When ferroelectric orthorhombic hafnia is calculated with DFT (r2SCAN), the rms displacement of O along one axis at 0 K is 5.1 pm, the rms displacement of O along one axis at 300 K is 6.8 pm, the rms displacement of Hf along one axis at 0 K is 2.7 pm and the rms displacement of Hf along one axis at 300 K is 5.4 pm.
We ran DFT (r2SCAN) on Ga2Zn3CdAg2S8 (P1, No. 1) and found that its rms displacement of Ag along one axis at 0 K is 5.2 pm, its rms displacement of Ag along one axis at 300 K is 15.0 pm, its rms displacement of Cd along one axis at 0 K is 4.6 pm and its rms displacement of Cd along one axis at 300 K is 12.5 pm.